First-principles data

| Compound | System | Theory | Remark | log10(r(Ru(0001))/r(chlorinated HfO₂)) at 150 °C | log10(r(Ru(0001))/r(chlorinated HfO₂)) at 250 °C | log10(r(Ru(0001))/r(chlorinated HfO₂)) at 350 °C |
|---|---|---|---|---|---|---|
| bare Ru(0001) versus chlorinated monoclinic HfO2(-111), with 2.3 terminal Cl and 6.9 bridging Cl per nm² | initial uptake of tricarbonyl(2,3-dimethylbutadiene)ruthenium with no inhibitor, precursor at 10 Pa | transition-state theory on r2SCAN+rVV10 (no better than guessing on published processes) | this method missed its lab check on sticking probabilities; first steps on ideal surfaces, not a film's selectivity; this approach missed its lab check on selectivity; uptake on Ru(0001) may be too high | 18.5 | 15.7 | 13.9 |